Computed values

## hexagonal Al3BC3 (P63/mmc)
DFT-r2SCAN results
highest polar longitudinal frequency: 1658 cm-1

## rhombohedral MgMnO2 (R-3m)
r2SCAN+U and HSE06 results
static dielectric constant: 15.0

## Hf2NbC3 (P-3m1)
PBEsol+SOC results
superconducting gap: 0.25 meV
gap spread: 33 %
London penetration depth: 51 nm
coherence length: 350 nm
Sommerfeld coefficient with phonon enhancement: 5.6 mJ/(K² mol of formula units)
states of both spins at Fermi level: 0.27 per eV per atom

## orthorhombic Ba2TaO3N (Cmcm)
DFT-r2SCAN results
formation energy: -2.75 eV/atom

## InGa3N4 (P3m1)
DFT-r2SCAN results
rms displacement at 298 K (In, c): 0.070 Å
rms displacement at 298 K (In, perpendicular to c): 0.069 Å
rms displacement at 298 K (Ga, c): 0.061 Å
rms displacement at 298 K (Ga, perpendicular to c): 0.063 Å
rms displacement at 298 K (N, c): 0.066 Å
rms displacement at 298 K (N, perpendicular to c): 0.069 Å

## AgCuScF6 (C2/c), at 300 K
DFT-r2SCAN results
lattice thermal conductivity (a): 1.2 W/(m K)
lattice thermal conductivity (b): 1.2 W/(m K)
lattice thermal conductivity (c): 0.71 W/(m K)

## hexagonal Y3NiAl3Ge2 (P-62m)
DFT-r2SCAN results
percent change of axes for 1 percent of volume (a): 0.38
percent change of axes for 1 percent of volume (c): 0.25

## Be2Ge2AsP3 (C2), electrons
r2SCAN+SOC results
remark: The undoped crystal's own electrons and holes change the coefficient by 10 μV/K or more up to 10¹⁸ per cm³ at 900 K, and the second set's often at heavier doping and lower temperature too. Those values hang on the gap, and on giving electrons and holes the same relaxation time. r2SCAN usually makes a gap too narrow. HSE06 gives these bands a gap of 1.44 eV
Seebeck coefficient at 900 K (doping 1e+18 per cm³): -577 μV/K
Seebeck coefficient at 900 K (doping 1e+19 per cm³): -413 μV/K
Seebeck coefficient at 900 K (doping 1e+20 per cm³): -230 μV/K
Seebeck coefficient at 900 K (doping 1e+21 per cm³): -108 μV/K

## rhombohedral ZnNiF6 (R-3)
r2SCAN+U results
energy above hull: 0.0 meV/atom
density: 4.47 g/cm³

## ZnTiTeO6 (P-31c), at 600 K
DFT-r2SCAN results
lattice thermal conductivity within one 100 nm grain (a): 1.8 W/(m K)
lattice thermal conductivity within one 100 nm grain (b): 1.8 W/(m K)
lattice thermal conductivity within one 100 nm grain (c): 1.5 W/(m K)

## cubic TiRh3 (Pm-3m), temperature: 600 K
DFT-r2SCAN results
frequency below which heat is carried (50%): 128 cm-1
frequency below which heat is carried (90%): 182 cm-1

## orthorhombic ordered Sn0.5Ge0.5Se (Pmc21)
r2SCAN and r2SCAN+rVV10 results
highest polar longitudinal frequency: 222 cm-1